DFT results

Crystal & Space group & Case & Functional & Result & measured \\
\hline
KB3S5 & No. 1 & - & HSE06 & lattice constant a 5.466 Å; lattice constant b 6.053 Å; lattice constant c 6.390 Å; density 2.006 g/cm³; mean distance to the nearest neighbour 1.976 Å & - \\
Mg2MnSe3 & No. 44 & external pressure of 2 GPa & PBEsol & lattice constant a 4.134 Å; lattice constant b 12.32 Å; lattice constant c 5.793 Å; density 3.832 g/cm³; mean distance to the nearest neighbour 2.495 Å; shortest distance from Mn to its first shell of neighbours 2.470 Å & - \\
ordered Ag2Cd0.5Hg0.5SnS2Se2 & No. 1 & external pressure of 1 GPa & HSE06 & lattice constant a 7.337 Å; lattice constant b 7.369 Å; lattice constant c 8.268 Å; density 5.699 g/cm³; mean distance to the nearest neighbour 2.492 Å; shortest distance from Sn to its first shell of neighbours 2.411 Å & - \\
Ag3GaTe4 & No. 121 & - & r²SCAN & lattice constant a 6.237 Å; lattice constant c 12.67 Å; density 6.088 g/cm³; mean distance to the nearest neighbour 2.672 Å & - \\
MnFe5Al6 & No. 123 & - & PBEsol & lattice constant a 2.856 Å; lattice constant c 17.37 Å; density 5.816 g/cm³; mean distance to the nearest neighbour 2.472 Å; shortest distance from Al to its first shell of neighbours 2.448 Å; longest distance from Al to its first shell of neighbours 2.856 Å & - \\
uranium(VI) oxide & No. 191 & - & r²SCAN & lattice constant a 3.893 Å; lattice constant c 4.116 Å; density 8.790 g/cm³; mean distance to the nearest neighbour 2.153 Å & UO3 (phase not stated): density 7.29 g/cm³ (288 to 298 K) \\
tetradymite-type Bi2Se2Te & - & +3.6% axial strain in the [0001] direction & HSE06+D3 & lattice constant a 4.200 Å; lattice constant c 31.21 Å; density 7.352 g/cm³; mean distance to the nearest neighbour 2.928 Å; shortest distance from Bi to its first shell of neighbours 2.853 Å; longest distance from Bi to its first shell of neighbours 3.227 Å & unstrained Bi2Se2Te (skippenite, R-3m): a = 4.183, c = 29.12 Å, density 7.94 g/cm³ (calculated from X-ray cell) \\
Ti5Pd2NiSi8 & Pm & -2% biaxial strain in the (001) plane & r²SCAN & lattice constant a 6.217 Å; lattice constant b 3.620 Å; lattice constant c 9.989 Å; density 5.441 g/cm³; mean distance to the nearest neighbour 2.431 Å; shortest distance from Ni to its first shell of neighbours 2.376 Å & - \\